Compound & Symmetry & System & Method & Remark & Formation energy with the Fermi level at midgap [eV] \\
\hline
Al$_7$BN$_8$ & Cm, no. 8 & N self-interstitial, at the defect's most favorable μ limit & r²SCAN with HSE06 band edges & further charges may be stable & 3.75 \\